Computed values

Experimentally, YSi2 (phase not stated) has a band gap of 0 eV (metallic, no gap). According to HSE06 hybrid DFT, orthorhombic YSi$_{2}$ in Fddd has a computed bandgap of 0.0 eV. At the HISS level, the (110) surface of In5Sn6 in C2/m (5.4 Å film) shows a computed bandgap of 0.0 eV. According to HSE12s, orthorhombic Ti$_{12}$C$_{3}$ON$_{2}$ in Cmm2 has a computed bandgap of 0.0 eV. According to BEEF-vdW, a (101) film of LaY2Sc2 (about 12 Å thick (on the ordered crystal's own axes)) has a computed bandgap of 0.0 eV. At the HSE06 hybrid DFT level, the (110) surface of V2MoFe in Fm-3m (8.3 Å film) shows a computed bandgap of 0.0 eV. At the HSE06 hybrid DFT level, a rhombohedral Zr$_{5}$C$_{4}$(10-11) slab in R-3m (11.5 Å thick layer) shows a computed bandgap of 0.0 eV. At the HSE06 hybrid DFT level, the (010) surface of HfGeN2O in Cc (6.2 Å film) (remark: doubtful: the cells may differ in a second way, such as a distortion that only some of them made, so their differences needn't come from the stated change) shows a computed bandgap of 3.2 eV. According to DFT-LDA, orthorhombic Ta$_{2}$CoIrGe$_{2}$ in Cmm2 has a computed bandgap of 0.0 eV. In the lab, bulk Au0.5Pt0.5 (alloy) shows a band gap of 0 eV (metallic, no gap). According to WC, an orthorhombic PtAu(1 0 0) slab in Cmmm (6.9 Å thick layer) has a computed bandgap of 0.0 eV. At the HSE12s level, an orthorhombic GaAl$_{3}$BAs$_{5}$(1 0 0) slab in Imm2 (5.8 Å thick layer) shows a computed bandgap of 0.0 eV. According to HSE06@PBE, Bi4SeS3Cl4 in Pm has a computed bandgap of 2.4 eV. According to HSE06 hybrid DFT, a monoclinic Sr$_{2}$IrGa$_{2}$(0 1 0) slab in C2/m (8.7 Å thick layer) has a computed bandgap of 0.0 eV.